Computed values

Q: What does r2SCAN meta-GGA give for monoclinic NaCaBiO3 (space group C2/c)?
A: The formation energy is -2.02 eV per atom.

Task: estimate the r2SCAN meta-GGA result for Ca2Cu4ZnSi3 (space group P-4m2).
Answer: K0 95 GPa

Task: estimate the r²SCAN + spin-orbit coupling result for monoclinic Na2UTe2O10 (space group C2/m).
Answer: spin splitting of the valence band 0.00 meV, α (VB spin splitting) 0.00 eV Å, conduction-band spin splitting 0.00 meV and conduction band spin splitting parameter αc 0.00 eV Å

Task: estimate the r2SCAN meta-GGA result for monoclinic Rb2NaCo(CN)6 (space group P2_1/c).
Answer: shear modulus G 8.3 GPa, E 21.9 GPa, ν 0.33, mass per unit volume 2.36 g cm⁻³, bulk modulus of elasticity 20.9 GPa and universal anisotropy factor AU 0.62

Q: What does r²SCAN+rVV10 give for monoclinic La4SiTe2Se (space group P2/m)?
A: The formation energy is -1.76 eV per atom.

Q: What does r²SCAN+rVV10 give for tetragonal Cs2PaIBr5 (space group I4mm)?
A: The Cs 5p PDOS per atom integrated over occupied states is 6.0, the occupied Cs 5p band center relative to the valence band maximum is -8.92 eV, the Pa 6d PDOS per atom integrated over occupied states is 2.3, the Pa 5f PDOS per atom integrated over occupied states is 1.9, the occupied Pa 5f band center relative to the valence band maximum is -1.28 eV and the I 5p PDOS per atom integrated over occupied states is 5.3.

Q: What does r²SCAN+rVV10 give for monoclinic HgMnGa4Se8 (space group C2)?
A: The CBM effective mass is 0.18 m0.

Q: What does r2SCAN meta-GGA give for trigonal Ti2Nb3Mo4 (space group P-3m1)?
A: The Fermi-level DOS projected onto Ti 3d orbitals (per eV per Ti atom) is 1.10, the Fermi-level DOS projected onto Nb 4d orbitals (per eV per Nb atom) is 0.72 and the Fermi-level DOS projected onto Mo 4d orbitals (per eV per Mo atom) is 0.91.

Task: estimate the r2SCAN meta-GGA result for orthorhombic ordered ZrAsSe0.5S0.5 (space group Imm2).
Answer: imaginary part of the interband dielectric function at 0.5 eV 21, imaginary part of the interband dielectric function at 0.75 eV 12, imaginary part of the interband dielectric function at 1 eV 8.8, imaginary part of the interband dielectric function at 1.25 eV 8.2, imaginary part of the interband dielectric function at 1.5 eV 9.8 and imaginary part of the interband dielectric function at 2 eV 16

Q: What does r2SCAN meta-GGA give for Hf2ZrFe4As4 (space group Pm)?
A: The calculated energy band gap is 0.00 eV.

Q: What does r2SCAN meta-GGA give for trigonal Sc3Sb2S (space group P-3m1)?
A: The color coordinate L* is 71, the CIELAB a* is 1, the b* value is 3 and the CIELAB chroma C* is 3.

Q: What does r2SCAN meta-GGA give for tetragonal ordered YRh2Sn0.5Ge1.5 (space group P-4m2)?
A: The imaginary part of the interband dielectric function at 0.5 eV is 45, the imaginary part of the interband dielectric function at 0.75 eV is 45, the imaginary part of the interband dielectric function at 1 eV is 44, the imaginary part of the interband dielectric function at 1.25 eV is 27, the imaginary part of the interband dielectric function at 1.5 eV is 19 and the imaginary part of the interband dielectric function at 2 eV is 16.

Q: What does r²SCAN+rVV10 give for monoclinic C7H5N3OS (space group P2_1/c)?
A: The energy offset between the first and second valence bands is 0.00 eV.

Q: What does r2SCAN meta-GGA give for monoclinic Mg2Ag3Zn2 (space group C2/m)?
A: The wavelength of the dip in R(λ) is 640 nm and the reflectivity at the dip wavelength is 65 %.

Task: estimate the r2SCAN meta-GGA result for monoclinic Ba12Rh2Au5 (space group C2/m).
Answer: Fermi-level DOS projected onto Ba 5d orbitals (per eV per Ba atom) 0.70, Fermi-level DOS projected onto Rh 4d orbitals (per eV per Rh atom) 0.077 and Fermi-level DOS projected onto Au 5d orbitals (per eV per Au atom) 0.022

Task: estimate the r2SCAN meta-GGA result for hexagonal Zr5Pb3Ge (space group P6_3/mcm).
Answer: mean Bader atomic volume of zirconium 17.2 Å^3, mean Bader atomic volume of lead 30.5 Å^3 and mean Bader atomic volume of germanium 22.4 Å^3